{"compound": "amorphous Ga-Zn-O with Ga:Zn = 1:1", "system": "10 non-hydroxyl O atoms (those within 4 Å of the defect) at interstitial H (charge -1; as a hydroxyl; nearest metals Zn at 2.3 Å, Zn at 2.4 Å, Ga at 2.6 Å, Zn at 2.9 Å and Ga at 2.9 Å)", "method": "r²SCAN", "remark": "not checked against measurements; a learned potential made the glass; metals trap two of the electrons; includes a lasting rearrangement of the glass; without the cell's charged background, about 0.2 eV higher per unit of positive charge", "average initial-state O 1s core-level binding energy shift relative to the same atoms in the defect-free structure [eV]": 0.01}
{"compound": "amorphous Ga2O3", "system": "12 O atoms (those within 4 Å of the defect) at an O vacancy (charge +2; the missing O was bonded to 2 Ga; nearest metals Ga at 2.5 Å, Ga at 2.9 Å, Ga at 3.2 Å, Ga at 3.4 Å and Ga at 3.6 Å)", "method": "r²SCAN", "remark": "not checked against measurements; a learned potential made the glass; includes a lasting rearrangement of the glass; without the cell's charged background, about 0.2 eV higher per unit of positive charge", "average initial-state O 1s core-level binding energy shift relative to the same atoms in the defect-free structure [eV]": 0.08}
{"compound": "amorphous In-Ga-O with In:Ga = 1:2", "system": "13 O atoms (those within 4 Å of the defect) at an O vacancy (charge +2; the missing O was bonded to 2 In and 1 Ga; nearest metals In at 2.1 Å, Ga at 2.2 Å, In at 2.5 Å, In at 2.9 Å and In at 3.1 Å)", "method": "r²SCAN", "remark": "not checked against measurements; a learned potential made the glass; includes a lasting rearrangement of the glass; without the cell's charged background, about 0.2 eV higher per unit of positive charge", "average initial-state O 1s core-level binding energy shift relative to the same atoms in the defect-free structure [eV]": 0.14}
{"compound": "amorphous In-Zn-O with In:Zn = 5:1", "system": "13 O atoms (those within 4 Å of the defect) at an O vacancy holding one H (charge +1; as H on metal; the missing O was bonded to 3 In and 1 Zn; nearest metals In at 2.1 Å, In at 2.2 Å, In at 2.6 Å, Zn at 3.3 Å and In at 3.4 Å)", "method": "r²SCAN", "remark": "not checked against measurements; a learned potential made the glass; without the cell's charged background, about 0.2 eV higher per unit of positive charge", "average initial-state O 1s core-level binding energy shift relative to the same atoms in the defect-free structure [eV]": 0.00}
{"compound": "amorphous In-Ga oxide (In:Ga = 1:5)", "system": "14 O atoms (those within 4 Å of the defect) at an O vacancy holding one H (charge +1; as H on metal; the missing O was bonded to 3 Ga; nearest metals Ga at 1.9 Å, Ga at 2.1 Å, Ga at 2.4 Å, Ga at 3.4 Å and Ga at 3.6 Å)", "method": "r²SCAN", "remark": "not checked against measurements; a learned potential made the glass; includes a lasting rearrangement of the glass; without the cell's charged background, about 0.2 eV higher per unit of positive charge", "average initial-state O 1s core-level binding energy shift relative to the same atoms in the defect-free structure [eV]": 0.16}
{"compound": "amorphous Ga-Zn-O with Ga:Zn = 2:1", "system": "12 O atoms (those within 4 Å of the defect) at interstitial H (charge -1; as H on metal; nearest metals Ga at 1.5 Å, Ga at 2.6 Å, Ga at 2.8 Å, Ga at 3.1 Å and Zn at 3.1 Å)", "method": "r²SCAN", "remark": "not checked against measurements; a learned potential made the glass; usually not the lowest form at this charge; includes a lasting rearrangement of the glass; without the cell's charged background, about 0.2 eV higher per unit of positive charge", "average initial-state O 1s core-level binding energy shift relative to the same atoms in the defect-free structure [eV]": -0.11}
{"compound": "amorphous In-Zn oxide (In:Zn = 1:2)", "system": "12 O atoms (those within 4 Å of the defect) at interstitial H (charge -1; as H on metal; nearest metals Zn at 1.8 Å, In at 2.0 Å, Zn at 2.8 Å, Zn at 3.0 Å and In at 3.0 Å)", "method": "r²SCAN", "remark": "not checked against measurements; a learned potential made the glass; usually not the lowest form at this charge; without the cell's charged background, about 0.2 eV higher per unit of positive charge", "average initial-state O 1s core-level binding energy shift relative to the same atoms in the defect-free structure [eV]": -0.17}
{"compound": "amorphous In-Zn oxide (In:Zn = 1:3)", "system": "16 O atoms (those within 4 Å of the defect) at an O vacancy with one H 2.2 Å away (charge -1; as H on metal; the missing O was bonded to 1 In and 3 Zn; the metals nearest to the vacant site are Zn at 1.6 Å, In at 1.9 Å, Zn at 2.1 Å, Zn at 2.2 Å and Zn at 3.2 Å)", "method": "r²SCAN", "remark": "not checked against measurements; a learned potential made the glass; the structure isn't a minimum in HSE06; it may ionize in a larger cell; metals trap two of the electrons, and in HSE06 such forms are almost never as stable as charge +1; without the cell's charged background, about 0.2 eV higher per unit of positive charge", "average initial-state O 1s core-level binding energy shift relative to the same atoms in the defect-free structure [eV]": -0.09}
{"compound": "amorphous In-Ga-O with In:Ga = 3:1", "system": "13 O atoms (those within 4 Å of the defect) at an O vacancy (charge 0; the missing O was bonded to 3 In; nearest metals In at 1.6 Å, In at 2.2 Å, In at 2.6 Å, In at 2.8 Å and Ga at 3.0 Å)", "method": "r²SCAN", "remark": "not checked against measurements; a learned potential made the glass", "average initial-state O 1s core-level binding energy shift relative to the same atoms in the defect-free structure [eV]": 0.04}